Computed values

DFT (r2SCAN) predicts that Nb2In2C (space group R-3m) has a total magnetic moment per atom of 0.00 Bohr magnetons per atom. DFT (r2SCAN) predicts that the potassium zirconium selenide KZr4Se5 (space group P63/mmc) has a total magnetic moment per atom of 0.05 Bohr magnetons per atom. r²SCAN+rVV10 predicts that the europium beryllium arsenide EuBe2As2 (space group P-3m1) has a total magnetic moment per atom of 1.40 Bohr magnetons per atom. vdW-DF-cx predicts that the hafnium sulfide HfS2 (space group P63mc) has a total magnetic moment per atom of 0.00 Bohr magnetons per atom. DFT (r2SCAN) predicts that the rhenium osmium silicide ReOsSi3 (space group P-4c2) (remark: the magnetic order is undecided) has a total magnetic moment per atom of 0.13 Bohr magnetons per atom. vdW-DF-cx predicts that Cd(BF4)I (space group C2) has a total magnetic moment per atom of 0.00 Bohr magnetons per atom. DFT (r2SCAN) predicts that intermetallic CsPt2Ag (space group R-3m) has a total magnetic moment per atom of 0.00 Bohr magnetons per atom. DFT (r2SCAN) predicts that the magnesium platinum oxide Mg4PtO6 (space group C2/m) has a total magnetic moment per atom of 0.00 Bohr magnetons per atom. r²SCAN+rVV10 gives NaZrAsCl (space group P4/mmm) a total magnetic moment per atom of 0.00 Bohr magnetons per atom. r²SCAN+rVV10 predicts that B2S2O9 (space group C2) has a total magnetic moment per atom of 0.00 Bohr magnetons per atom. DFT (r2SCAN) predicts that the magnesium nickel boride MgNi3B (space group Pm-3m) has a total magnetic moment per atom of 0.11 Bohr magnetons per atom. r²SCAN+rVV10 predicts that the lutetium indium selenide Lu3InSe5 (space group P21/m) has a total magnetic moment per atom of 0.00 Bohr magnetons per atom. DFT (r2SCAN) gives the titanium ruthenium platinum germanide Ti3Ru4PtGe2 (space group R-3m) (remark: the magnetic order is undecided) a total magnetic moment per atom of 0.17 Bohr magnetons per atom. DFT (r2SCAN) predicts that the rubidium gallium oxide RbGaO2 (space group I-42d) has a total magnetic moment per atom of 0.00 Bohr magnetons per atom. r²SCAN+rVV10 predicts that intermetallic BaBi2 (space group Cmcm) has a total magnetic moment per atom of 0.00 Bohr magnetons per atom. DFT (r2SCAN) predicts that intermetallic TbNiGa2 (space group Cmcm) (remark: 4f moments left out) has a total magnetic moment per atom of 0.00 Bohr magnetons per atom. DFT (r2SCAN) gives the iridium zinc boride Ir3ZnB2 (space group P42/mmc) a total magnetic moment per atom of 0.00 Bohr magnetons per atom. r²SCAN+rVV10 predicts that the lead hafnium fluoride PbHfF8 (space group I-4m2) has a total magnetic moment per atom of 0.00 Bohr magnetons per atom. r²SCAN+rVV10 predicts that LaB2N3 (space group C2221) has a total magnetic moment per atom of 0.00 Bohr magnetons per atom. DFT (r2SCAN) predicts that the thorium hafnium nitride ThHfN2 (space group R-3m) has a total magnetic moment per atom of 0.00 Bohr magnetons per atom. r²SCAN+rVV10 gives LaPtP (space group I41md) a total magnetic moment per atom of 0.00 Bohr magnetons per atom. DFT (r2SCAN) gives the potassium sodium aluminum oxide K2NaAlO3 (space group Cmme) a total magnetic moment per atom of 0.00 Bohr magnetons per atom. DFT (r2SCAN) predicts that PbFCl-type SrIF has a total magnetic moment per atom of 0.00 Bohr magnetons per atom. r²SCAN+rVV10 predicts that MgHgGeS4 (space group I-4) has a total magnetic moment per atom of 0.00 Bohr magnetons per atom.